Compound & Space group & Case & Functional & Result \\
\hline
Au3CuNi2Sn2 & Amm2 & -3.6% uniaxial strain along [100] & GGA-PBE & electronic density of states near the Fermi level (within about 0.2 eV) 0.474 states/eV per atom \\
dhcp copper & - & - & GGA-PBE & electronic density of states near the Fermi level (within about 0.2 eV) 0.313 states/eV per atom; average electron speed at the Fermi level 10.21 10⁵ m/s \\
tetragonal FeNiO$_{2}$ & P4/mmm, tetragonal & biaxially strained by -1.5% in the (001) plane & GGA-PBE & electronic density of states near the Fermi level (within about 0.2 eV) 0.957 states/eV per atom; average electron speed at the Fermi level 1.315 10⁵ m/s; spin polarization P close to the Fermi level -91.29 %; maximum atom-resolved spin moment 3.686 Bohr magnetons \\
tetragonal Cu$_{2}$TlSe$_{2}$ & I4/mmm, tetragonal & biaxially strained by +2.4% in the (100) plane & GGA-PBE & electronic density of states near the Fermi level (within about 0.2 eV) 0.484 states/eV per atom; strain energy per atom 4.528 meV per atom; average in-plane stress (tensile positive) 1.437 GPa \\
Zr2AgCuSi4 & P-4m2 & -1% uniaxial strain along [110] & GGA-PBEsol & electronic density of states near the Fermi level (within about 0.2 eV) 0.392 states/eV per atom; strain energy per atom 1.231 meV per atom; tension-positive uniaxial stress -2.607 GPa \\
orthorhombic Mo$_{2}$P$_{3}$F$_{3}$ & Cmmm, orthorhombic & 1.5 GPa & r2SCAN+SOC & electronic density of states near the Fermi level (within about 0.2 eV) 0.385 states/eV per atom \\
BiSb3SeTe5 & Imm2 & +0.75% biaxial strain in the (001) plane & vdW-DF-cx & electronic density of states near the Fermi level (within about 0.2 eV) 0.573 states/eV per atom \\
fluorite IrO2 & Fm-3m & - & r²SCAN & electronic density of states near the Fermi level (within about 0.2 eV) 0.448 states/eV per atom; average electron speed at the Fermi level 4.724 10⁵ m/s \\